Within DFT-r2SCAN, CrCo₅ (space group Pm, #6) (remark: doubtful) is found to have a lattice parameter a of 2.504 angstrom, a cell length b of 4.000 angstrom, a unit cell dimension c of 6.624 angstrom, a theoretical density of 8.837 g cm⁻³, a mean NN distance of 2.459 angstrom and an average nearest-neighbor distance around Cr (CN = 12) of 2.499 angstrom.